Within DFT-LDA, a sheet of MnPtSeS3 (remark: doubtful: it includes the strain energy of another functional's geometry) is found to have an enthalpy of mixing from the two-dimensional end members MnPtS$_4$ and MnPtSe$_4$ of the same structure type of 2.616 meV atom⁻¹.